Calculations on monoclinic TaNbCl8 in C2 with MACE-MPA-0+D3(BJ) (machine-learned potential) yield an energy of formation of -1.50 eV/atom.

With r2SCAN, we obtain for monoclinic ZrTi2N3 in P2/m (remark: doubtful: it includes the strain energy of another functional's geometry) an energy of formation of -1.91 eV/atom.

With PBEsol, we obtain for NiAsP in Pca21 an energy of formation of -0.38 eV/atom.

Calculations on a sheet of ScBiSSeTe with PBE (remark: doubtful: it includes the strain energy of another functional's geometry) yield an energy of formation of -0.88 eV/atom.

With PBE, we obtain for TaTi3Ge2Si6 in C2 an energy of formation of -0.48 eV/atom.

With SevenNet-l3i5 (machine-learned potential), we obtain for β-Sn3N4 in P63/m an energy of formation of 0.26 eV/atom.

Calculations on AlIn2GaTe4 in I222 with PBE yield an energy of formation of -0.19 eV/atom.

Calculations on monoclinic InGaAl2S6 in Pm with PBEsol yield an energy of formation of -0.80 eV/atom.

With LDA, we obtain for tetragonal CoNiSi4 in P4/mmm (remark: doubtful: it includes the strain energy of another functional's geometry) an energy of formation of -0.55 eV/atom.

In the lab, FeS (phase not stated) shows a formation enthalpy of -102 kJ/mol, or -0.529 eV/atom (298 K). Calculations on tetragonal FeS in P4/nmm with LDA yield an energy of formation of -0.70 eV/atom.

Calculations on LaLu3Zr4O14 in R-3m with PBE (remark: doubtful: it includes the strain energy of another functional's geometry) yield an energy of formation of -3.44 eV/atom.

With AM05, we obtain for rhombohedral InGa2AlO6 in R3 an energy of formation of -2.04 eV/atom.

With LDA, we obtain for hexagonal Ni2AsI in P-6m2 an energy of formation of -0.09 eV/atom.

With r2SCAN, we obtain for monoclinic YLuSi2O7 in C2 an energy of formation of -3.54 eV/atom.

Calculations on rhombohedral Pd6TeSe5 in R32 with AM05 (remark: doubtful: it includes the strain energy of another functional's geometry) yield an energy of formation of -0.29 eV/atom.

Calculations on tetragonal MoWO6 in P4mm with r2SCAN yield an energy of formation of -2.17 eV/atom.

Calculations on rhombohedral Zn4Sn2SiGeO12 in R3 with PBE yield an energy of formation of -1.60 eV/atom.

Calculations on Ta3Zr3Sn2 in Pmm2 with PBEsol yield an energy of formation of -0.18 eV/atom.

With PBE, we obtain for Li3NbTeS3 in R3m an energy of formation of -1.07 eV/atom.

With PET-OMAD-S (machine-learned potential), we obtain for Ta2NbGe6 in C222 an energy of formation of -0.37 eV/atom.

With PBE, we obtain for Al5P3Sb2 in Cm an energy of formation of -0.41 eV/atom.

Calculations on trigonal Fe6Sn3SiGe2 in P3m1 with RPBE (remark: doubtful: it includes the strain energy of another functional's geometry) yield an energy of formation of 0.08 eV/atom.

With r2SCAN, we obtain for LaZn3PbSi in P63/mmc an energy of formation of -0.03 eV/atom.

Calculations on trigonal ZrPI in P3m1 with AM05 (remark: doubtful: it includes the strain energy of another functional's geometry) yield an energy of formation of -0.91 eV/atom.